crystal; space group; theory; result
Ti3Al2O; P4132; r2SCAN meta-GGA; "free-carrier plasma frequency 1.6 eV; rms Fermi velocity √⟨v_F²⟩ 0.17 ×10⁶ m/s; Fermi-level density of states g(EF) summed over spin 0.46 per eV per atom; Eliashberg coupling constant λ 0.33; λtr 0.32; median phonon energy weighted by α_tr²F(ω)/ω 30 meV"
Pd2In3; P-3m1; r2SCAN meta-GGA; "free-carrier plasma frequency 5.8 eV; rms Fermi velocity √⟨v_F²⟩ 0.98 ×10⁶ m/s; logarithmic average phonon frequency ω_log 11 meV; α²F(ω)/ω-weighted RMS phonon energy 13 meV; electron-phonon coupling constant λ times mean square phonon energy 42 meV²; phonon energy at which the cumulative electron-phonon coupling λ(ω) reaches half its total 12 meV"
Y8C3OSe4; R-3m; r2SCAN meta-GGA; "ħω_p,a 3.6 eV; ωp (E ∥ c) 2.9 eV"
HfZr2N3; P-3m1; r2SCAN meta-GGA; "free-carrier plasma frequency 8.2 eV; rms Fermi velocity √⟨v_F²⟩ 0.98 ×10⁶ m/s; logarithmic average phonon frequency ω_log 27 meV; α²F(ω)/ω-weighted RMS phonon energy 37 meV; electron-phonon coupling constant λ times mean square phonon energy 1200 meV²; phonon energy at which the cumulative electron-phonon coupling λ(ω) reaches half its total 23 meV"
LaRhIr; Imma; r2SCAN meta-GGA; "ħω_p,a 3.2 eV; b-axis plasma energy 3.1 eV; ωp (E ∥ c) 3.0 eV"
SrAl4; I4/mmm; r2SCAN meta-GGA; "free-carrier plasma frequency 4.4 eV; rms Fermi velocity √⟨v_F²⟩ 0.83 ×10⁶ m/s; logarithmic average phonon frequency ω_log 15 meV; α²F(ω)/ω-weighted RMS phonon energy 22 meV; electron-phonon coupling constant λ times mean square phonon energy 170 meV²; phonon energy at which the cumulative electron-phonon coupling λ(ω) reaches half its total 15 meV"
CsCl-type ZrOs; -; r2SCAN meta-GGA; "free-carrier plasma frequency 4.8 eV; rms Fermi velocity √⟨v_F²⟩ 0.93 ×10⁶ m/s; logarithmic average phonon frequency ω_log 20 meV; α²F(ω)/ω-weighted RMS phonon energy 22 meV; electron-phonon coupling constant λ times mean square phonon energy 53 meV²; phonon energy at which the cumulative electron-phonon coupling λ(ω) reaches half its total 20 meV"
Mg2Pt5B; I4mm; PBEsol + spin-orbit coupling; "free-carrier plasma frequency 3.8 eV; rms Fermi velocity √⟨v_F²⟩ 0.47 ×10⁶ m/s; Fermi-level density of states g(EF) summed over spin 0.40 per eV per atom; Eliashberg coupling constant λ 0.21; λtr 0.23; median phonon energy weighted by α_tr²F(ω)/ω 11 meV"
Y2Rh3Ga; R-3m; r2SCAN meta-GGA; "free-carrier plasma frequency 3.9 eV; rms Fermi velocity √⟨v_F²⟩ 0.48 ×10⁶ m/s; logarithmic average phonon frequency ω_log 13 meV; α²F(ω)/ω-weighted RMS phonon energy 15 meV; electron-phonon coupling constant λ times mean square phonon energy 75 meV²; phonon energy at which the cumulative electron-phonon coupling λ(ω) reaches half its total 13 meV"
MnCo2Al3; P4/mmm; DFT (PBEsol); "ħω_p for each spin channel 2.4 eV; N(EF) per spin 0.22 per eV per atom; spin-resolved e–ph coupling parameter, either spin 0.20; transport e-ph coupling strength for each spin direction 0.21"
LaMgPdGe2; I-4m2; r2SCAN meta-GGA; "ħω_p,a 4.1 eV; ωp (E ∥ c) 3.5 eV"
Sr2Sn2AsP; P4mm; r2SCAN meta-GGA; "ħω_p,a 4.8 eV; ωp (E ∥ c) 1.8 eV"